Calculated properties

At the DFT (r2SCAN) level, a sheet of Sb2Te3 [R-3m] (2 layers) shows an electron affinity of 4.16 eV.